Simulation summary

Crystal, Space group, System, Method, Remark, Result
NMe3 adsorbed on α-quartz SiO2(0001) with 9.7 geminal silanols per nm², -, "non-dissociative adsorption, θ = 0.70 nm⁻²", r2SCAN+rVV10, -, slab deformation energy 0.63 eV; molecular deformation energy on adsorption 0.02 eV; ΔE_int of the deformed adsorbate and slab -1.42 eV; nonlocal dispersion component of E_ads -0.22 eV
the reaction PFO* → PF* + O* on Ru(0001), -, -, r2SCAN+rVV10//rev-vdW-DF2, the same calculation in rev-vdW-DF2 missed its lab check, activation barrier relative to the adsorbed reactant 1.08 eV
gaseous SnMe3I, -, name: iodotrimethyltin, ωB97M-V//ωB97X-D3(BJ), -, I 5p contribution to the hole orbital after ionisation without geometry relaxation 88 %; C 2p contribution to the hole orbital after ionisation without geometry relaxation 9 %; RMS radius of the vertically ionized orbital 1.9 Å
gas-phase dissociative ionization e⁻ + WOCl4(NHMe2) → WOCl4⁺ + HNMe2 + 2 e⁻, -, -, PBE0-D3(BJ)//ωB97X-D3(BJ), not checked against measurements, thermodynamic threshold (T = 0 K) 11.26 eV
α-Al2O3, No. 167, "defect pair of a nitrogen-on-oxygen substitution and a hafnium-on-aluminum substitution (N_O–Hf_Al), charge 0, C1 symmetry, atom: the defect's N, with 3 Al and 1 Hf as neighbours", r2SCAN, the structure may be metastable in r2SCAN, Einstein frequency along the stiffest axis (all other atoms fixed) 844 1/cm; Einstein-oscillator wavenumber ν̃_E for one atom vibrating along its second-stiffest axis in an otherwise rigid lattice 725 1/cm; lowest principal Einstein frequency of the atom with the rest of the lattice held fixed 553 1/cm
Si, Fd-3m, "Pb on Si's site at the coherent twin boundary on (111), charge 0", PBEsol on rescaled r2SCAN geometries (VASP), not checked against measurements, "E_seg at the site nearest the fault plane, negative for binding -0.070 eV"
"amorphous Si3N4 film surface with NH2 and NH site densities of 4.3 and 4.3 nm⁻², respectively", -, "reaction [C2H3O2]* + Ru(chd)(CO)3 → [C2H3O2]Ru(chd)(CO)2* + CO (Ru(chd)(CO)3 = tricarbonyl(1,3-cyclohexadiene)ruthenium) at a full inhibitor layer of acetic acid (bound by AcOH + NH2* → C2H3O2* + NH3; 4.3 per nm²), less one molecule per cell,, A = 1.16 nm² per cell", rev-vdW-DF2//r2SCAN+rVV10, not checked against measurements; its edge-sharing tetrahedra may be unusually reactive; one patch of a glass that a learned potential made; the separated products may be too high; the slab has a lower form, ΔE_rxn (separated reactants → separated products) 0.98 eV
regular Ga-O bond near the a-Al2O3/a-In3GaZn2O8 interface, -, "0.4 Å into the amorphous Al2O3 from interface 1, total charge 0, reaction: Ga-O + NH3 → Ga-NH2 + H-O", HSE06, one path at one site in one model; a doubtful saddle; no saddle lies above both ends; not checked against measurements, "E_TS − E(site⁰) − E(NH3, gas) 1.96 eV"
reaction Mo(CH2CHCH2)Cp(CO)* → Mo(CH2CHCH2)(Cp)* + CO* on Mo(111), -, -, rev-vdW-DF2, this method missed its lab check, activation barrier relative to the adsorbed reactant 0.02 eV
"Cl/RhSi(010), MnP-type substrate, one adsorbed Cl atom per cell", -, surface unit cell of area 142 Å², r2SCAN, -, "mean Si-Cl bond length at the interface with the substrate, added-atom bonds only 2.10 Å"
gaseous FeF3, -, name: iron trifluoride, ωB97M-V without VV10//ωB97X-D3(BJ), -, μ_tot 0.01 D
PdSi, Pnma, Si vacancy, r2SCAN + dilute-defect thermodynamics with r2SCAN vibrations, this method missed its lab check on diffusion in compounds, "log10 c_eq (per lattice site) at 400 °C, stoichiometric composition -6.5; log10 of the equilibrium defect concentration per lattice site at 400 °C with 0.2 at.% excess Pd -2.4; log10 of the equilibrium defect concentration per lattice site at 400 °C with 0.2 at.% excess Si -9.8"
one additional H atom incorporated in an amorphous Ru50Ta50 matrix, -, "single cell, lowest-energy site, Ta neighbors at 1.95, 1.98, 1.99 and 2.03 Å, no ZPE", r2SCAN, this method missed its lab check on diffusion barriers; a learned potential made the glass, "solution energy E_s per dissolved atom at the energetically preferred site, from H2 gas -0.23 eV"
the gas-phase dissociative ionization e⁻ + SnMe3(acac) → SnMe3 + acac⁺ (rearranged) + 2 e⁻, -, acac: acetylacetonato, PBE0-D3(BJ)//ωB97X-D3(BJ), not checked against measurements, thermodynamic threshold (T = 0 K) 11.51 eV
one K interstitial in carbon-doped oxide (SiCOH) with a methyl-to-Si ratio of 1/3, -, "q = +1, cell-to-cell mean", RPA on r2SCAN's orbitals, not checked against measurements; the glass is a bond-switching model; from 1 of 3 cells, "Δ(migration barrier) vs r2SCAN, 10 Å from the lowest-energy site 0.01 eV"
Ni substituting for Si at the asymmetric 104° grain boundary (2 -3 5)/(-1 0 -1) in MnP-type NiSi, -, "areal antisite concentration of 3.16 nm⁻², lowest-energy geometry obtained", LAK + Landauer transport, the same calculation in r2SCAN missed its lab check on pure metals' clean boundaries; includes any change in the boundary's own structure; a lower structure may exist; may not be converged, increase in resistance-area product over the clean boundary -0.157 fΩ m²